Simulation summary

unsupported (010) nanosheet comprising 4 cationic layers of antipolar Pbca-ZrO2, pristine surface, indexed using lattice parameters 10.1, 5.3 and 5.1 Å by LDA on r2SCAN+rVV10 geometries (remark: not checked against measurements; it may have no barrier to the lower form; only metastable) → E_surf (mean of both faces) 1.76 J m⁻², energy above the bulk monoclinic (P21/c) polymorph 730.7 meV per cation, absolute value of the vacuum-level discontinuity across the film 0.00 eV
unsupported 5-cation-layer Hf0.5Zr0.5O2 (100) slab cleaved from the centrosymmetric orthorhombic Pbcn phase, indexing cell: 4.9 × 5.7 × 5.2 Å, cation order: alternating Hf/Zr planes, adsorbates: none by one-shot HSE06 on r2SCAN+rVV10 orbitals and geometries (remark: not checked against measurements; it may have no barrier to the lower form; only metastable) → E_surf (mean of both faces) 1.89 J m⁻², energy above the bulk monoclinic (P21/c) polymorph 780.7 meV per cation